Calculated properties

At the SCAN level, tetragonal Fe2NF (No. 115) (pressurized to 5 GPa) shows a net spin moment of 0.99 μB/atom.

Experimentally, HfTiO4 (orthorhombic, Pbcn) has an optical gap of 3.42 eV (film, annealed, indirect allowed transition, XPS Hf:Ti 0.38:0.62, optical absorption). According to PW91, tetragonal hafnium titanate (HfTiO4) (No. 125) has a theoretical band gap of 2.97 eV.

In experiments on GeTe (R3m), the optical gap is 0.8 eV (crystalline, approximate absorption edge, probably Burstein-shifted above the true gap). At the GGA-PBE level, cubic GeTe (Fm-3m) shows a theoretical band gap of 0.38 eV.

At the GGA-PBEsol level, vacancy-ordered double perovskite cesium hexachloroplatinate (+0.5% [111] uniaxial strain) shows a directionally averaged hole effective mass (harmonic mean) of 3.293 mₑ, an E_strain of 0.001 meV/atom and a uniaxial stress (+ tensile, − compressive) of 0.094 GPa.

At the DFT-LDA level, monoclinic yttrium scandate (YScO3) (No. 10) ((001) biaxial strain, ε_∥ = +1%, ε_⊥ = 0) shows an average electron effective mass of 1.35 mₑ.

At the GGA-PBEsol level, monoclinic tungsten molybdenum silicide W3MoSi8 (No. 10) shows a V/N of 13.4 Å³/atom.

At the GGA-PBEsol level, tetragonal Zr4TiC2N3 (No. 139) shows a V/N of 11.7 Å³/atom.

At the BLYP level, monoclinic intermetallic HfTiMo2 (No. 10) shows a V/N of 17.8 Å³/atom.